Simulation summary

RhPt2, (001) film, about 12 Å thick, with Ir for the outermost Pt / DFT (LDA) / calculated bandgap energy 0.00 eV
La3Ni2Si3 (Cmcm) / DFT (PBEsol) / average DOS within approximately ±0.4 eV of the Fermi level 0.728 states/eV per atom / G_Hill 36.36 GPa / E_VRH 95.14 GPa / Poisson's ratio ν_H in the Hill approximation 0.308 / polycrystalline longitudinal elastic wave velocity v_l 4.641 km s⁻¹ / shear sound speed (polycrystalline) 2.442 km s⁻¹
(100)-oriented BiCaLi surface (Pnma), slab thickness = 7.7 Å / MACE-MPA-0 (machine-learned potential) / specific surface energy 0.76 J m⁻²
(010)-oriented Rh2SrB2 surface (Fddd), slab thickness = 4.7 Å / hybrid DFT (HSE06) (remark: doubtful) / average DOS within approximately ±0.2 eV of the Fermi level 0.425 states/eV per atom
MoNb, (110) surface slab, t ≈ 9 Å, outermost Nb atoms replaced with W / DFT (PBEsol) / workfunction 4.67 eV
zirconium tungstate (ZrW2O8) (P-3m1), isolated sheet, 1-layer / r2SCAN+D3(BJ) / calculated smallest valence-to-conduction band gap at the same k-point 4.211 eV; vs expt.: bulk ZrW2O8 (P213): band gap 4.0 eV (powder)
MgSi2O5 (Cmcm) / hybrid DFT (HSE06) / V/N 9.5 Å^3/atom
wurtzite InAs (P63mc), Si substituting for As, 12.5% Si / DFT (r2SCAN) / cell length a 4.295 angstrom / c-axis length 7.096 angstrom / average distance from the dopant site to its 4 nearest neighbors 2.579 angstrom / atomic volume change ΔΩ/Ω_0 -0.402 %